YAgO2 (P-6m2, #187), initial space group P-6m2
functional: LAK
remark: doubtful
density of electronic states g(E) within roughly 0.2 eV on either side of the Fermi level: 0.061 states/eV per atom

B1 InN, -1.5% biaxial strain parallel to (001)
functional: SevenNet-0 (machine-learned potential)
strain-induced change in total energy: 4.331 meV atom⁻¹
direction-averaged in-plane stress σip (positive for tension): -3.682 GPa

YCu2Er (Fm-3m, #225)
functional: SevenNet-l3i5 (machine-learned potential)
average volume per atom: 20.6 Å³/atom

ordered InTe0.5Se0.5 (P4/mmm, #123), at 1.5 gigapascals
functional: r2SCAN
lattice parameter a: 3.674 Å
c: 7.524 Å
volumetric mass density: 7.132 g/cm³
average nearest-neighbour interatomic distance: 3.169 Å
minimum distance from In to its nearest neighbors: 3.130 Å
longest center-to-vertex distance in the In coordination polyhedron: 3.674 Å

V2AsPO8 (I-4, #82)
functional: LDA+U
magnetic moment per atom: 0.33 μB per atom

RbAsF6 (R-3, #148), -0.8% strain applied along the [0001] axis
functional: HSE06@PBE
calculated Eg: 7.55 eV

Si2GeSn (R3m), -1% uniaxial strain along [0001]
functional: GFN1-xTB (tight binding)
strain-induced change in total energy: 0.909 meV atom⁻¹
uniaxial stress (+ tensile, − compressive): -1.179 GPa

ordered InTe0.25Se0.25S0.5 (P3m1, #156)
functional: PBE+D3(BJ)
c44: 9.92 GPa

SnSiGe2 (Fmm2)
functional: PBE
density of electronic states g(E) within roughly 0.2 eV on either side of the Fermi level: 0.048 states/eV per atom

ordered Ta0.5Nb0.5C (P-3m1, #164)
functional: PET-OMat-S (machine-learned potential)
average volume per atom: 11.3 Å³/atom

KYNiO3 (Imm2, #44)
functional: r2SCAN
ΔEf: -2.18 eV per atom

SnGe2SiO8 (Imm2)
functional: rigid-ion Morse (force field)
average volume per atom: 9.8 Å³/atom

Sb2Se2Te, sheet, +4.5% biaxial strain in its plane
functional: PBE
average nearest-neighbour interatomic distance: 2.974 Å
geometric thickness (center to center of the outermost atoms): 6.680 Å
minimum distance from Sb to its nearest neighbors: 2.873 Å
longest center-to-vertex distance in the Sb coordination polyhedron: 3.080 Å

MnSe (R-3m, #166), +2% biaxial strain parallel to (0001)
functional: vdW-DF
remark: doubtful: it includes the strain energy of another functional's geometry
strain-induced change in total energy: -7.572 meV atom⁻¹

In2O (Pn-3m)
functional: PBE
density of electronic states g(E) within roughly 0.2 eV on either side of the Fermi level: 0.473 states/eV per atom
c11: 53.66 GPa
c12: 35.11 GPa
c44: -11.27 GPa

CeIr2Ga2 (I4/mmm, #139)
functional: LDA
remark: doubtful: it includes the strain energy of another functional's geometry
ΔEf: -0.62 eV per atom

InAlO3 (R-3c)
functional: PBEsol
remark: without LO-TO splitting
highest-frequency Γ mode without LO–TO splitting: 703 1/cm

TaNb2N3 (P-6m2, #187), +3% biaxial strain parallel to (0001)
functional: LDA
density of electronic states g(E) within roughly 0.2 eV on either side of the Fermi level: 0.133 states/eV per atom

MgGeN2 (P3m1, #156)
functional: PET-OMat-S (machine-learned potential)
c44: 57.48 GPa

NiVTe4 (P21/m, #11), +1.2% strain applied along the [010] axis
functional: MACE-MPA-0 (machine-learned potential)
average volume per atom: 25.8 Å³/atom

orthorhombic BaTiO3
functional: PBE
calculated Eg: 2.33 eV
measured: BaTiO3 (P4mm): band gap = 3.1 eV (single crystal)

NaTiNI (R3m)
functional: PET-OMat-S (machine-learned potential)
remark: without LO-TO splitting
highest-frequency Γ mode without LO–TO splitting: 361 1/cm

W4S5Se3 (Pm), -1% biaxial strain in the (001) plane
functional: PET-OMAD-S+D3(BJ) (machine-learned potential)
strain-induced change in total energy: 3.298 meV atom⁻¹
direction-averaged in-plane stress σip (positive for tension): -3.079 GPa

Li2NiMn3O8 (R-3m, #166), -0.5% biaxial strain parallel to (0001)
functional: SevenNet-l3i5+D3(BJ) (machine-learned potential)
remark: not the ground state
average volume per atom: 10.0 Å³/atom